LDA run on tetragonal ordered PbS₀.₅Se₀.₅ in P4/mmm finished: θD^el = 230.5 K
SevenNet-l3i5 (machine-learned potential) run on hexagonal ordered Si₀.₅Sn₀.₅ in P6₃/mmc finished: θD^el = 181.2 K